Computed values

Crystal	Case	Method	Remark	Result
dissociation of gas-phase CoCl(CO)⁺ into Co(CO)⁺ and Cl	-	ωB97M-V//ωB97X-D3(BJ)	not checked against measurements	energy of dissociation at 0 K 2.58 eV
MoOCl4 adsorbed on Mo(110) precovered with 3.6 C2H5 per nm²	1.12 nm² cell	RPBE//rev-vdW-DF2	the same calculation in rev-vdW-DF2 missed its lab check on clean surfaces; the layer rearranges into a higher form than its reference, and a lower one may exist; an adsorbed state may be short-lived; it may split as it lands	E_ads (negative if bound) -2.85 eV; change in adsorption energy relative to the clean surface (positive = weaker binding) 1.03 eV
atomic nitrogen overlayer on the Si/Ti-terminated (131) surface of C54-phase TiSi2 (a < b < c setting)	1.11 nm² cell	r2SCAN+rVV10//rev-vdW-DF2	not checked against measurements; the surface itself rearranges; lies above a mixture of thinner and denser layers in rev-vdW-DF2	average formation energy per adsorbate at a coverage of 7.2 nm⁻², relative to gas-phase N2 -1.33 eV; average formation energy per adsorbate at a coverage of 9.0 nm⁻², relative to gas-phase N2 -1.27 eV; average formation energy per adsorbate at a coverage of 10.9 nm⁻², relative to gas-phase N2 -1.34 eV; average formation energy per adsorbate at a coverage of 12.7 nm⁻², relative to gas-phase N2 -1.32 eV; average formation energy per adsorbate at a coverage of 14.5 nm⁻², relative to gas-phase N2 -1.29 eV
diffusion of the Al self-interstitial along the Σ5 (210)[001] symmetric tilt grain boundary in CsCl-type NiAl	-	r²SCAN	not checked against measurements; the defect's lowest form includes an antisite, and might come apart	energy change on moving the defect from bulk NiAl to the boundary (negative if energetically favourable) -3.92 eV
rutile TiO2 with 4 Al_Ti and 2 V_O per 12-f.u. cell	one quasi-random cell, stress-free, space group Pm, the ideal rutile cell's axes a ≤ b, single domain at 0 K and fixed strain	DFT-LDA	the same calculation in r2SCAN+rVV10 missed its lab check; undoped rutile TiO2 comes out much too soft	dielectric constant along b between fields of ±1 MV/cm 36.7; ΔP_b at 1 MV/cm (stiffer polarity) 3.15 μC/cm²; stored energy density at 1 MV/cm along the b axis for the stiffer field polarity 1.56 J/cm³; P(1 MV/cm) − P(0) along the softer sense of b 3.17 μC/cm²; W_st (1 MV/cm, E ∥ b, softer sense) 1.57 J/cm³
initially clean β-Si3N4(10-10) with 13.6 Cl/nm² adsorbed	reaction Cl(g) → Cl(surface), 1.32 nm² cell	r2SCAN+rVV10	not checked against measurements; a rebuilt layer, which a real surface needn't reach	ΔE_r averaged over coverage from 0 to this value -2.29 eV
AlMeCl2 adsorbed on Si(100)-(2×1), with one H on each dimer atom	coverage 0.85 per nm², intact	r2SCAN+rVV10	-	Bader charge on the adsorbate (net, positive for electron loss) -0.01 e; VL shift upon adsorption 0.15 eV
initially bare rutile TiO2(110), after replacing 5.2 O per nm² by 2 Cl each	removal of one surface atom as TiCl4(g), 1.15 nm² cell	rev-vdW-DF2//r2SCAN+rVV10	not checked against measurements; a rebuilt layer, which a real surface needn't reach; an upper bound; sensitive to the slab's thickness	removal energy at the easiest site found, with any ligands taken from the surface 2.50 eV
cubic yttrium sesquioxide	nitrogen replacing oxygen adjacent to an yttrium vacancy defect (NO–VY), in its lowest form at each charge	HSE	not checked against measurements	relaxation volume of the defect with charge +1, electron chemical potential at the VBM 0.4 Å³; relaxation volume (charge state +1, electron reservoir at the CBM) 5.0 Å³
reaction [SbF3(OH)3]⁻ + HF ⇌ [SbF4(OH)2]⁻ + H2O in aqueous solution	-	PBE0-D3(BJ)/SMD//B3LYP-D4 with 12 explicit outer waters	not checked against measurements, and ωB97M-V/SMD's mean absolute error on binding constants is 1.8 log units	log10(K_eq) at T = 25 °C 1.1
gaseous PdI	name: palladium monoiodide	ωB97M-V//ωB97X-D3(BJ)	not checked against measurements; includes a large, rough spin-orbit shift; probably a little low, as the bonds to iodine come out too short	VEA 2.17 eV; vertical detachment energy (VDE) of the anion 2.19 eV
non-crystalline In–Ga–Zn oxide with [In]:[Ga]:[Zn] = 2:1:1	Ga atom (bonded to 4 O; 3.77 Å from the defect) at an O vacancy holding one H (charge -1; as H on metal; the missing O was bonded to 3 In and 1 Zn; nearest metals Ga at 1.6 Å, In at 1.7 Å, In at 2.4 Å, Zn at 3.0 Å and In at 3.6 Å)	HSE06 on r2SCAN geometries	such values missed their lab check; a learned potential made the glass; metals trap two of the electrons, and in HSE06 such forms are almost never as stable as charge +1	⁷¹Ga C_Q 19.7 MHz